Calculated properties

Q: What does DFT (r2SCAN) give for AuAl (Pnma)?
A: The total magnetic moment per atom is 0.00 μB/atom.

Task: estimate the r2SCAN+rVV10 result for OsSb₂O₇ (Pc).
Answer: total magnetic moment per atom 0.00 μB/atom

Q: What does DFT (r2SCAN) give for CrGa₄Ge (C2)?
A: The total magnetic moment per atom is 0.00 μB/atom.

Task: estimate the r2SCAN+rVV10 result for Sr₂HgSn (Fm3̄m).
Answer: total magnetic moment per atom 0.00 μB/atom

Task: estimate the r2SCAN+rVV10 result for Ti₂CO₂ (Cmmm).
Answer: total magnetic moment per atom 0.00 μB/atom

Measurements on NiFe2O4 (spinel, Fd-3m) find a saturation moment per atom of 0.329 μB (low temperature).
Q: What does hybrid DFT (HSE06) give for NiFe2O4 (I212121)?
A: The total magnetic moment per atom is 0.29 μB/atom.

Task: estimate the r2SCAN+U result for TiGeO₂ (P2/m).
Answer: total magnetic moment per atom 0.00 μB/atom

Q: What does DFT (r2SCAN) give for Sc₅C₂ (I4₁/a)?
A: The total magnetic moment per atom is 0.00 μB/atom.

Q: What does r2SCAN+U+rVV10 give for MoSeF7 (P3m1)?
A: The total magnetic moment per atom is 0.00 μB/atom.

Task: estimate the r2SCAN+rVV10 result for AlSnTaO₆ (Pnc2).
Answer: total magnetic moment per atom 0.00 μB/atom

Task: estimate the r2SCAN+U result for LiCoVO₄ (C2/c).
Answer: total magnetic moment per atom 0.43 μB/atom

Task: estimate the r2SCAN+rVV10 result for Ba₅Ti₄Ge(BO₃)₁₀ (R3̄c).
Answer: total magnetic moment per atom 0.00 μB/atom

Task: estimate the DFT (r2SCAN) result for Nb₄Mn₆AuGa (P3̄m1).
Answer: total magnetic moment per atom 0.00 μB/atom

Q: What does r2SCAN+U+rVV10 give for FeReF₇ (P1) (remark: the magnetic order is undecided)?
A: The total magnetic moment per atom is 0.22 μB/atom.

Task: estimate the r2SCAN+rVV10 result for WSe₃ (P2₁2₁2₁).
Answer: total magnetic moment per atom 0.00 μB/atom

Q: What does DFT (r2SCAN) give for FeSiAsTe (P1)?
A: The total magnetic moment per atom is 0.00 μB/atom.

Task: estimate the DFT (r2SCAN) result for CrNi₂Ir (I4/mmm).
Answer: total magnetic moment per atom 0.00 μB/atom

Q: What does r2SCAN+rVV10 give for FeS (P6̄2m)?
A: The total magnetic moment per atom is 0.00 μB/atom.

Q: What does DFT (r2SCAN) give for BaGa₃SbO₅ (P4₁)?
A: The total magnetic moment per atom is 0.00 μB/atom.

Q: What does DFT (r2SCAN) give for Fe₃IrCd (P4/nmm)?
A: The total magnetic moment per atom is 1.79 μB/atom.

Q: What does r2SCAN+rVV10 give for LaPdSb3 (Pbcm)?
A: The total magnetic moment per atom is 0.00 μB/atom.

Task: estimate the r2SCAN+U+rVV10 result for Ta₂VO₇ (C2) (remark: the magnetic order is undecided).
Answer: total magnetic moment per atom 0.10 μB/atom

Q: What does r2SCAN+rVV10 give for Ga2Sn2O3 (P-3)?
A: The total magnetic moment per atom is 0.00 μB/atom.

Task: estimate the DFT (r2SCAN) result for Nb₂MnPd (I4/mmm) (remark: the magnetic order is undecided).
Answer: total magnetic moment per atom 0.00 μB/atom

Q: What does DFT (r2SCAN) give for InW₃O₉ (P3̄m1)?
A: The total magnetic moment per atom is 0.00 μB/atom.

Q: What does DFT (r2SCAN) give for Sr₂GaRu₂VO₁₀ (P1)?
A: The total magnetic moment per atom is 0.00 μB/atom.

Q: What does DFT (r2SCAN) give for AgZnAlO₃ (Cm)?
A: The total magnetic moment per atom is 0.00 μB/atom.

Q: What does DFT (r2SCAN) give for Ba₆AuScAl₂Ta₂O₁₈ (Immm)?
A: The total magnetic moment per atom is 0.00 μB/atom.

Task: estimate the DFT (r2SCAN) result for CaAgTe₂ (C2/m).
Answer: total magnetic moment per atom 0.00 μB/atom

Q: What does DFT (r2SCAN) give for O-form P₂O₅?
A: The total magnetic moment per atom is 0.00 μB/atom.

Q: What does r2SCAN+U+rVV10 give for CsLiMg3Co8Si16O40F8 (C2) (remark: the magnetic order is undecided)?
A: The total magnetic moment per atom is 0.31 μB/atom.

Q: What does DFT (r2SCAN) give for Y₂MoN₄ (Pnma)?
A: The total magnetic moment per atom is 0.00 μB/atom.